Computed values

[GGA-PBEsol] Ga2PAs in F-43m: unit-cell parameter a = 11.09 Å